Calculated properties

We ran r2SCAN on an O atom (bonded to 4 In; 3.86 Å from the defect) at interstitial H (charge -1; as a hydroxyl; nearest metals In at 2.6 Å, In at 2.7 Å, In at 2.7 Å, In at 2.9 Å and In at 2.9 Å) in amorphous-phase In2O3 (remark: such values missed their lab check; a learned potential made the glass; metals trap two of the electrons, and in HSE06 such forms are almost never as stable as charge +1; includes a lasting rearrangement of the glass) and found that its C_Q(¹⁷O) is 1.42 MHz and its EFG asymmetry parameter η is 0.78.
When an O atom (bonded to 3 In and 1 Ga at 1.89 to 2.44 Å) in amorphous In-Ga-O with In:Ga = 2:1 (quenched sample no. 7, free of defects) is calculated with r2SCAN with semicore states (remark: such values missed their lab check; a learned potential made the glass; the sign means little, as η is near 1), the C_Q(¹⁷O) is -2.31 MHz.
When an O atom (bonded to 2 In and 2 Zn; 3.59 Å from the defect) at an O vacancy holding one H (charge +1; as H on metal; the missing O was bonded to 3 In and 1 Zn; nearest metals In at 1.8 Å, Zn at 2.0 Å, In at 2.2 Å, Ga at 3.5 Å and Zn at 3.7 Å) in In-Ga-Zn oxide (amorphous, 2:1:2 metal atomic ratio) is calculated with r2SCAN (remark: such values missed their lab check; a learned potential made the glass; includes a lasting rearrangement of the glass), the C_Q(¹⁷O) is 2.12 MHz and the EFG asymmetry parameter η is 0.49.
We ran r2SCAN on an O atom (bonded to 2 In and 2 Ga; 2.54 Å from the defect) at an O vacancy (charge 0; the missing O was bonded to 3 In and 1 Ga; nearest metals In at 1.9 Å, In at 2.1 Å, In at 2.4 Å, Ga at 2.4 Å and Ga at 3.7 Å) in amorphous In-Ga-Zn oxide (In:Ga:Zn = 3:2:1) (remark: such values missed their lab check; a learned potential made the glass; it may ionize in a larger cell) and found that its C_Q(¹⁷O) is -3.38 MHz and its EFG asymmetry parameter η is 0.85.
We ran r2SCAN on an O atom (bonded to 1 Ga and 2 Zn; 3.08 Å from the defect) at an O vacancy holding one H (charge +1; as H on metal; the missing O was bonded to 2 Ga and 1 Zn; nearest metals Ga at 1.9 Å, Zn at 2.0 Å, Ga at 2.5 Å, Ga at 2.5 Å and Zn at 3.5 Å) in amorphous Ga-Zn-O with Ga:Zn = 2:1 (remark: such values missed their lab check; a learned potential made the glass; includes a lasting rearrangement of the glass) and found that its C_Q(¹⁷O) is 4.01 MHz and its EFG asymmetry parameter η is 0.58.
We ran LAK on r2SCAN geometries on an O atom (bonded to 1 In and 2 Zn at 1.88 to 2.09 Å) in amorphous In-Zn-O with In:Zn = 1:1 (quenched sample no. 7, free of defects) (remark: such values missed their lab check; a learned potential made the glass) and found that its C_Q(¹⁷O) is 1.86 MHz.
When an O atom (bonded to 2 In and 1 Zn; 3.90 Å from the defect) at interstitial H (charge -1; as a hydroxyl; nearest metals Zn at 2.5 Å, In at 2.5 Å, Zn at 2.6 Å, In at 2.7 Å and Zn at 2.7 Å) in amorphous In-Zn-O with In:Zn = 1:3 is calculated with HSE06 on r2SCAN geometries (remark: such values missed their lab check; a learned potential made the glass; it may ionize in a larger cell; metals trap two of the electrons, and in HSE06 such forms are almost never as stable as charge +1), the C_Q(¹⁷O) is -2.93 MHz.
We ran r2SCAN on an O atom (of a hydroxyl; neighbours In at 2.16 Å (which has 5 O), In at 2.36 Å (7 O), In at 2.47 Å (6 O); H at 0.979 Å; 0.98 Å from the defect) at interstitial H (charge +1; as a hydroxyl; nearest metals In at 2.7 Å, In at 2.7 Å, In at 2.8 Å, In at 2.9 Å and In at 3.0 Å) in amorphous In-Ga-O with In:Ga = 3:1 (remark: such values missed their lab check; a learned potential made the glass; includes a lasting rearrangement of the glass) and found that its C_Q(¹⁷O) is -5.49 MHz and its EFG asymmetry parameter η is 0.61.